trigonal AgAu (space group P-3m1), neutral missing Au atom (VAu), calculated in a cell of 36 atoms; r²SCAN+D4 (remark: doubtful); density of states within about 0.4 eV of the Fermi level: 0.310 states/eV per atom
Ca2PtSi (space group R3m), Au substituting for Pt, 1 in 7; DFT-r2SCAN; density of states within about 0.4 eV of the Fermi level: 0.601 states/eV per atom
MgLaRh4 (space group F-43m); DFT-PBEsol; density of states within about 0.4 eV of the Fermi level: 0.980 states/eV per atom
hexagonal Pt$_{2}$Te (space group P6$_{3}$/mmc); vdW-DF3-opt1; density of states within about 0.4 eV of the Fermi level: 0.474 states/eV per atom
trigonal IrGe$_{4}$ (space group P3$_{1}$21), Pt atom occupying a Ge lattice site (PtGe) (site 2 of 3), site fraction 1/24; AM05; density of states within about 0.4 eV of the Fermi level: 0.283 states/eV per atom
tetragonal Ag$_{3}$Au (space group I4/mmm), Hg atom occupying an Au lattice site (HgAu), site fraction 1/8; HSEsol; density of states within about 0.4 eV of the Fermi level: 0.229 states/eV per atom
tetragonal Rh$_{2}$HfY$_{2}$ (space group P4/mbm); DFT-PBEsol; density of states within about 0.4 eV of the Fermi level: 0.774 states/eV per atom
tetragonal Sc$_{4}$Mg$_{5}$Ca (space group P4/mmm), neutral Ca antisite on the Mg site (CaMg) (site 3 of 3), calculated in a cell of 40 atoms; OFR2; density of states within about 0.4 eV of the Fermi level: 1.036 states/eV per atom
Nb2MoCN2 (space group P3m1), Hf substituting for Nb (next to 3 C and 3 N), 1 in 8; AM05; density of states within about 0.4 eV of the Fermi level: 0.271 states/eV per atom
orthorhombic Ga$_{6}$AuRu$_{5}$ (space group Immm), neutral missing Ga atom (VGa) (next to 1 Au, 6 Ga and 7 Ru), calculated in a cell of 24 atoms; SG4; density of states within about 0.4 eV of the Fermi level: 0.807 states/eV per atom
tetragonal NiRh$_{2}$Ti (space group P4/mmm), Pd atom occupying a Ni lattice site (PdNi), site fraction 1/8; DFT-r2SCAN; density of states within about 0.4 eV of the Fermi level: 0.837 states/eV per atom
monoclinic W$_{3}$NbS$_{3}$Se$_{5}$ (space group Pm), neutral Nb self-interstitial ($\mathrm{Nb_{i}}$), calculated in a cell of 24 atoms; HSE12s (remark: doubtful: the cells may differ in a second way, such as a distortion that only some of them made, so their differences needn't come from the stated change); density of states within about 0.4 eV of the Fermi level: 0.219 states/eV per atom
cubic Co$_{2}$Rh (space group Fd-3m), Pd atom occupying a Rh lattice site (PdRh), site fraction 1/8; DFT-PBEsol; density of states within about 0.4 eV of the Fermi level: 1.200 states/eV per atom; net spin moment of the cell: 35.87 μB; largest spin moment on one atom: 1.898 μB
tetragonal Sn$_{2}$Ru (space group I4/mcm), Bi atom occupying a Ru lattice site (BiRu), site fraction 1/8; DFT-r2SCAN; density of states within about 0.4 eV of the Fermi level: 0.489 states/eV per atom
Zr4ZnGa (space group P4/mcc), neutral Zn-on-Zr antisite, 24-atom cell; DFT-HSE06 (remark: doubtful: the average over energy may be far from the value at the Fermi level itself, and can even change the other way); density of states within about 0.4 eV of the Fermi level: 0.788 states/eV per atom
Nb3Mo3AgAl (space group R3); DFT-PBEsol; density of states within about 0.4 eV of the Fermi level: 1.077 states/eV per atom; shear modulus (Hill average): 78.88 GPa; Young's modulus (Hill average): 209.7 GPa; elastic constant C11: 304.1 GPa; elastic constant C12: 142.1 GPa; elastic constant C13: 166.6 GPa
Sr2Ca2Pt2Pd (space group R3m); r²SCAN+SOC; density of states within about 0.4 eV of the Fermi level: 0.298 states/eV per atom; energy of mixing from Ca4Pt2Pd and Sr4Pt2Pd in the R-3m structure: 23.69 meV/atom
tetragonal Pt$_{9}$NbZr$_{2}$ (space group P4/mmm), neutral C at an interstitial site ($\mathrm{C_{i}}$), calculated in a cell of 24 atoms; DFT-HSE06 (remark: doubtful: the average over energy may be far from the value at the Fermi level itself, and can even change the other way); density of states within about 0.4 eV of the Fermi level: 0.294 states/eV per atom
rhombohedral Fe$_{9}$Hf$_{2}$Sc (space group R-3m); DFT-r2SCAN; density of states within about 0.4 eV of the Fermi level: 0.532 states/eV per atom; spin polarisation near the Fermi level: -27.66 %; largest spin moment on one atom: 2.670 μB
Sr8ZnBi5 (space group I-4), neutral H interstitial, 28-atom cell; DFT-PBEsol; density of states within about 0.4 eV of the Fermi level: 0.337 states/eV per atom
monoclinic Ag$_{4}$Lu (space group C2/m), neutral missing Lu atom (VLu), calculated in a cell of 30 atoms; DFT-HSE06; density of states within about 0.4 eV of the Fermi level: 0.299 states/eV per atom
Ti2W (space group P-3m1); DFT-PBEsol; density of states within about 0.4 eV of the Fermi level: 1.368 states/eV per atom
tetragonal Ga$_{3}$AgAu$_{4}$Ba$_{2}$ (space group P-4m2), Li atom occupying a Ga lattice site (LiGa) (4-fold site), site fraction 1/12; DFT-r2SCAN; density of states within about 0.4 eV of the Fermi level: 0.469 states/eV per atom
Zr6BiSb (space group Pm-3), As substituting for Bi, 1 in 4; DFT-PBEsol; density of states within about 0.4 eV of the Fermi level: 1.273 states/eV per atom